Simulation summary

VPd12Sb3 in P4/mmm | DFT-r2SCAN | density of states at the Fermi energy including spin-orbit interaction 0.35 per eV per atom